Formula	Space group	Functional	Result	observed
tetragonal SrTiO3	I4/mcm	DFT-r2SCAN	r2SCAN electronic dielectric constant 5.65	SrTiO3 (Pm-3m): electronic permittivity 6.2 (from n squared)
trigonal Cd3PCl3	P-3m1	DFT-HSE06	calculated electronic band gap 2.93 eV	Cd3PCl3 (phase not stated): optical gap 2.7 eV (UV-visible absorption)
orthorhombic YIrSi(201) surface	Pnma	DFT (LDA)	surface energy γ 1.75 J m⁻²	-
orthorhombic Ca4Ga3Ge	Pmm2	DFT-r2SCAN	bulk modulus K 43 GPa	-